{"compound": "Bi2In5Mg12", "space_group": "C2/m", "method": "r2SCAN meta-GGA", "In 5s contribution to N(E_F) in states per eV per In atom": 0.088, "In 5p contribution to N(E_F) in states per eV per In atom": 0.62, "Bi 6s contribution to N(E_F) in states per eV per Bi atom": 0.015, "Bi 6p contribution to N(E_F) in states per eV per Bi atom": 0.58}